Compound	Case	Theory	Remark	Result
amorphous ternary oxide containing indium and gallium in a mole ratio of 1 to 5	Ga atom (bonded to 5 O; 3.54 Å from the defect) at an O vacancy holding one H (charge -1; as H on metal; the missing O was bonded to 3 Ga; nearest metals Ga at 1.4 Å, Ga at 1.9 Å, Ga at 2.0 Å, Ga at 3.2 Å and Ga at 3.5 Å)	HSE06 on r2SCAN geometries	such values missed their lab check; a learned potential made the glass; metals trap two of the electrons, and in HSE06 such forms are almost never as stable as charge +1	⁷¹Ga quadrupolar coupling constant C_Q 23.6 MHz
amorphous ternary oxide containing gallium and zinc in a mole ratio of 5 to 1	Ga atom (bonded to 4 O; 1.81 Å from the defect) at an O vacancy (charge +2; the missing O was bonded to 2 Ga and 1 Zn; nearest metals Ga at 1.8 Å, Zn at 2.4 Å, Ga at 2.5 Å, Ga at 3.2 Å and Ga at 3.5 Å)	DFT-r2SCAN	such values missed their lab check; a learned potential made the glass	⁷¹Ga quadrupolar coupling constant C_Q -27.5 MHz; EFG asymmetry parameter η 0.51
amorphous phase of In-Ga-Zn-O with 1:4:1 cation stoichiometry	Ga atom (bonded to 5 O at 1.87 to 2.06 Å), no defects, quench #5	LAK on r2SCAN geometries	such values missed their lab check; a learned potential made the glass	⁷¹Ga quadrupolar coupling constant C_Q 20.4 MHz
amorphous ternary oxide containing indium and gallium in a mole ratio of 1 to 2	Ga atom (bonded to 5 O at 1.83 to 2.32 Å), no defects, quench #6	LAK on r2SCAN geometries	such values missed their lab check; a learned potential made the glass	⁷¹Ga quadrupolar coupling constant C_Q 26.7 MHz